Calculated properties

LAK on r2SCAN geometries gives an O atom (bonded to 2 In and 2 Zn at 2.03 to 2.31 Å) in amorphous In-Zn mixed oxide with a molar In-to-Zn ratio of 1:5 (sample 6, generated by quenching, no defect introduced) (remark: such values missed their lab check; a learned potential made the glass) a C_Q(¹⁷O) of -2.42 MHz.

r2SCAN meta-GGA predicts that an O atom (bonded to 2 In and 2 Zn; 3.28 Å from the defect) at interstitial H (charge -1; as H on metal; nearest metals In at 1.8 Å, In at 2.7 Å, Zn at 2.8 Å, Zn at 2.9 Å and Zn at 3.5 Å) in amorphous InGaZnO_x (In/Ga/Zn molar ratio 2/1/1) (remark: such values missed their lab check; a learned potential made the glass; usually not the lowest form at this charge) has a C_Q(¹⁷O) of 4.29 MHz and a η (EFG) of 0.27.

r2SCAN meta-GGA predicts that an O atom (bonded to 1 In and 2 Ga; 2.50 Å from the defect) at interstitial H (charge -1; as H on metal; nearest metals Ga at 1.5 Å, Ga at 2.6 Å, Ga at 2.6 Å, In at 2.9 Å and Zn at 3.2 Å) in amorphous InGaZnO_x (In/Ga/Zn molar ratio 1/4/1) (remark: such values missed their lab check; a learned potential made the glass; usually not the lowest form at this charge; includes a lasting rearrangement of the glass) has a C_Q(¹⁷O) of 5.52 MHz and a η (EFG) of 0.67.

r2SCAN meta-GGA gives an O atom (bonded to 1 In and 2 Ga; 3.92 Å from the defect) at an O vacancy holding one H (charge -1; as H on metal; the missing O was bonded to 2 In and 1 Ga; nearest metals In at 1.9 Å, In at 1.9 Å, Ga at 1.9 Å, In at 3.3 Å and Ga at 3.5 Å) in amorphous In-Ga mixed oxide with a molar In-to-Ga ratio of 1:2 (remark: such values missed their lab check; a learned potential made the glass; metals trap two of the electrons, and in HSE06 such forms are almost never as stable as charge +1) a C_Q(¹⁷O) of 4.92 MHz and a η (EFG) of 0.59.